CrP2O7 (P21/c) by HSE06 => maximum absolute site-projected moment within Cr spheres 1.70 μ_B
Y2AgSn (P21/m) by r²SCAN => number of electrons in occupied 5p states per Sn atom 3.4, Sn 5p-band center vs. E_F (occupied states) -2.18 eV
Sr2Pd6GeBi (C2/m) by r²SCAN => CIE 1976 lightness 77, a* value -1, b* -1, colour coordinate C* (CIELAB) 1
La2CuAu3Zn4 (P-4m2) by r²SCAN => density of states at the Fermi energy including spin-orbit interaction 0.70 per eV per atom
YMgPt (Pnma) by r²SCAN => average Bader charge of Y 1.68 e, average Bader charge of Mg 1.46 e, average Bader charge of Pt -3.14 e
RaMnSbF (P4/nmm) by r²SCAN+rVV10 => average Bader charge of Ra 1.58 e, average Bader charge of Mn 0.68 e, average Bader charge of Sb -1.37 e, average Bader charge of F -0.88 e
NiPt2Zn8 (Immm) by r²SCAN => spectral reflectance R(λ) at 450 nm 54 %, spectral reflectance R(λ) at 550 nm 61 %, spectral reflectance R(λ) at 633 nm 67 %, spectral reflectance R(λ) at 650 nm 68 %
Sr4AgZn2 (I4/mmm) by r²SCAN => worst-axis ρ_0λ 23.5 ×10⁻¹⁶ Ω m²
HfB12 (hafnium dodecaboride) (Fm-3m) by r²SCAN => volume 8 Å3/atom
K2ZnTe2 (Ibam) by r²SCAN+rVV10 => bulk modulus K 21 GPa
ScUSe3 (Cmcm) by HSE06 => calculated band-gap energy 0.0 eV
HfAgGa (P-6m2) by r²SCAN => density of states at the Fermi energy including spin-orbit interaction 0.47 per eV per atom